Hf3Co8Cu [R3m] was studied in MACE-MPA-0 (machine-learned potential), where its formation energy equals -0.3 eV per atom.
Within GGA-PBEsol, BaCdTiSe4 (barium cadmium titanium selenide) [#11] (-1% biaxial strain in the (100) plane) is found to have a directionally averaged hole effective mass (harmonic mean) of 0.930 mₑ, an E_strain of 0.744 meV atom⁻¹ and an average in-plane normal stress (+ tensile, − compressive) of -0.411 GPa.